First-principles data

rhombohedral GaF3(10-14) on top of rhombohedral LaSb5O12(10-14) by r2SCAN+rVV10 → work of separation 0.888 J/m², shortest distance across 1.81 Å, interface dipole 2.05 eV
Im-3m V(110) on P-3m1 Mg3Sb2(0001) by r2SCAN+rVV10 (remark: this method failed a lab check: work of separation) → work of separation 2.26 J/m²
Mo(110) on Mo-ended MoC(0001) (tungsten carbide structure) by r2SCAN+rVV10 → work of separation 5.71 J/m², work of adhesion (at most twice the metal's surface energy) 5.71 J/m², contact angle 46.1 degrees, spacing 2.33 Å
two-layer GeAs by r2SCAN+rVV10 → work of separation 0.296 J/m², shear stiffness 30.0 GPa/nm, gap between the layers' outermost nuclei 1.87 Å
Pm-3m KTaO3(110) on I4mm BaSrTi2O6(100) [perovskite (110)], fit 2 by r2SCAN+rVV10 → work of separation 3.00 J/m², shortest distance across 1.99 Å, interface dipole 0.276 eV
cubic PbTe(110) on top of cubic BeSe(110), fit 2 by r2SCAN+rVV10 → work of separation 0.300 J/m², shortest distance across 2.62 Å, interface dipole -0.489 eV
cubic Cu3NbSe4(110) on top of cubic Cu3TaSe4(110), fit 2 by r2SCAN+rVV10 → work of separation 1.54 J/m², shortest distance across 2.43 Å
rhombohedral PdCoO2(01-12) on top of tetragonal TiSb2(112), fit 3 by r2SCAN+rVV10 → work of separation 1.73 J/m², shortest distance across 1.90 Å, contact potential 0.516 eV
Pnma NaMgF3(010) on P42/mbc SeO2(100) by r2SCAN+rVV10 → work of separation 0.370 J/m², shortest distance across 2.09 Å, interface dipole 0.141 eV
fcc Pt(111) on top of fcc Al(111) by r2SCAN+rVV10 → work of separation 5.51 J/m², shortest distance across 2.52 Å, contact potential 1.71 eV
trigonal Ag2F(10-10) on top of zircon-type ZrSiO4(110) by r2SCAN+rVV10 (remark: this method failed a lab check: work of separation) → work of separation 1.22 J/m²
tetragonal ZrO2(100) on top of orthorhombic ScAlO3(001) by r2SCAN+rVV10 → work of separation 2.15 J/m², shortest distance across 2.04 Å, interface dipole -0.915 eV
P63/mmc Sr(0001) on R-3m HgIn(01-12) by r2SCAN+rVV10 → work of separation 1.54 J/m², shortest distance across 3.17 Å, contact potential -1.21 eV
tetragonal PrOBr(001) on top of cubic CdTe(100) by r2SCAN+rVV10 → work of separation 0.186 J/m², shortest distance across 3.22 Å, interface dipole -0.350 eV
cuprite Cu2O(111) on top of hexagonal MoTe2(0001) by r2SCAN+rVV10 → work of separation 0.692 J/m², shortest distance across 2.58 Å, interface dipole 0.556 eV
Pm-3m KMgF3(110) on I41/amd TaBO4(100) by r2SCAN+rVV10 → work of separation 1.56 J/m², shortest distance across 2.05 Å, interface dipole -0.873 eV
fcc Pt(111) on top of hexagonal InGaO3(0001) by r2SCAN+rVV10 (remark: this method failed a lab check: work of separation) → work of separation 1.11 J/m²
cubic NiAl(110) on top of cubic SrTiO3(110) by r2SCAN+rVV10 (remark: this method failed a lab check: work of separation) → work of separation 1.34 J/m²
Fm-3m Pt(111) on Pm-3m PdCu3(111), fit 2 by r2SCAN+rVV10 → work of separation 3.85 J/m², shortest distance across 2.44 Å, contact potential 0.821 eV
L12 VRh3(110) on top of cubic ZnS(110) by r2SCAN+rVV10 (remark: this method failed a lab check: work of separation) → work of separation 2.71 J/m²
rhombohedral Bi3Se4(0001) on top of tetragonal SnO2(101) by r2SCAN+rVV10 (remark: this method failed a lab check: work of separation) → work of separation 0.699 J/m²
Ir(001)/TiN(001) by r2SCAN+rVV10 → work of separation 3.49 J/m², work of adhesion (at most twice the metal's surface energy) 3.49 J/m², contact angle 90.9 degrees, spacing 2.12 Å
hexagonal LaZn5(10-10) on top of tetragonal InGaP2(112) [zincblende (110)] by r2SCAN+rVV10 (remark: this method failed a lab check: work of separation) → work of separation 1.96 J/m²
monoclinic Y2Si2O7(010) on top of cubic HfO2(111) by r2SCAN+rVV10 → work of separation 1.04 J/m², shortest distance across 2.10 Å, interface dipole -1.13 eV
cubic LaPb3(110) on top of cubic CaO(100), fit 2 by r2SCAN+rVV10 (remark: this method failed a lab check: work of separation) → work of separation 0.747 J/m²
cubic ScSe(100) on top of hexagonal Ti2GaC(0001) by r2SCAN+rVV10 → work of separation 2.59 J/m², shortest distance across 2.60 Å, contact potential -1.76 eV
cubic VN(100) on top of tetragonal Ti2N(210) by r2SCAN+rVV10 → work of separation 3.91 J/m², shortest distance across 1.98 Å, contact potential -0.295 eV
P63mc ZnO(10-10) on Fm-3m ZrO2(111) by r2SCAN+rVV10 → work of separation 1.33 J/m², shortest distance across 1.95 Å, interface dipole -0.256 eV
hexagonal Zr(10-10) on top of tetragonal Nb3Si(120) by r2SCAN+rVV10 → work of separation 4.22 J/m², shortest distance across 2.67 Å, contact potential -0.476 eV
hexagonal Sr(0001) on top of CsCl-type NdCd(100), fit 2 by r2SCAN+rVV10 → work of separation 1.52 J/m², shortest distance across 3.32 Å, contact potential -1.34 eV
cubic HfN(100) on top of rock-salt MgO(100) by r2SCAN+rVV10 (remark: this method failed a lab check: work of separation) → work of separation 0.728 J/m²
Mo(110)/rutile-structured TiO2(101) by r2SCAN+rVV10 (remark: this method failed a lab check: a work of adhesion's change between two substrates) → work of separation 2.50 J/m², work of adhesion (at most twice the metal's surface energy) 2.50 J/m², contact angle 105 degrees